Simulation summary

At the r2SCAN+U level, LiCaCrF6 in P-31c shows a G of 34 GPa and a Young's modulus (Y) of 88 GPa. At the r²SCAN level, Bi₂MnSe₄ (201) in C2/m, monoclinic shows a specific surface energy of 0.35 J/m2. According to Boltzmann equation in the hybrid HSE06, monoclinic Sr₂SiO₄ (temperature: 300) has an orientationally averaged κ_ph at T = 300 K from the BTE with HSE06 force constants of 1.66 W/mK, a lowest directional lattice thermal conductivity at 300 K from the Boltzmann transport equation with HSE06 of 1.39 W/mK, an anisotropy factor κ_lat(max)/κ_lat(min) at T = 300 K from the BTE with the HSE06 hybrid functional of 1.47, a mean ratio of phonon linewidth to phonon frequency at 300 K from the Boltzmann equation with HSE06 force constants of 3.60 % and an off-diagonal share of the lattice thermal conductivity at 300 K in an HSE06 BTE calculation of 26.29 %. According to r²SCAN, A15 Mo₃Pt (321) in Pm3̄n, cubic has an E_vac − E_F of 4.27 eV. At the r2SCAN+rVV10 level, Ca₃YTi₄O₁₂ in Pm, monoclinic shows a density ρ of 4.42 g/cm³, a formation energy with respect to competing phases of -11 meV atom⁻¹, a cohesive energy per atom of 6.80 eV/atom and a N(E_F) of 0.21 per eV per atom. At the r2SCAN+rVV10 level, Ga₃AsTeSe₂ (001) in Cm, monoclinic (remark: may be polar) shows a specific surface energy of 0.62 J/m2. At the r²SCAN level, the (103) surface of AgCdAlTe3 in I-42d shows a specific surface energy of 0.31 J/m2. At the r²SCAN level, Cu₂TcBr₆ in P2₁/c, monoclinic shows an E_form of -0.50 eV/atom. At the r2SCAN+U level, MnTiO4 in P21/c shows an E_form of -2.55 eV/atom. At the r²SCAN level, LiNb₃O₈ in P2₁/c, monoclinic shows an optical dielectric constant calculated with r2SCAN of 5.16. According to Boltzmann equation in r2SCAN, with Sr's mass set to 137.3, SrAl₄O₇ in Pnma, orthorhombic (temperature: 300, mass of: Sr, mass: 137.3) has a mean relative phonon linewidth at 300 K (BTE, r2SCAN, one element's mass changed) of 2.78 %, a relative coherence contribution to the lattice thermal conductivity at 300 K (BTE, r2SCAN, one element's mass changed) of 30.35 %, a Γ_4ph/Γ_total of heat-carrying phonons at 300 K (r2SCAN, BTE, mass of one element changed) of 8.7 % and a phonon mean free path at 50% cumulative lattice thermal conductivity at 300 K (BTE, r2SCAN, one element's mass changed) of 2.6 nm. At the r²SCAN level, MgZnPtO₄ in Imma, orthorhombic shows a density ρ of 7.53 g/cm³, a formation energy with respect to competing phases of -25 meV atom⁻¹ and a cohesive energy per atom of 4.54 eV/atom. At the HSE06 level, BaHfSi₃O₉ in P6̄c2, hexagonal shows a calculated energy gap of 6.48 eV. According to r2SCAN+rVV10, Nd(OH)₂F in P2₁/m, monoclinic has an incompressibility of 73 GPa. According to r²SCAN, Hf₄NbN₄ (001) in I4/m, tetragonal has a specific surface energy of 1.75 J/m2. At the r2SCAN+rVV10 level, Mn₂V₃O₈ in C2/m, monoclinic shows a G of 55 GPa and a Young's modulus (Y) of 148 GPa.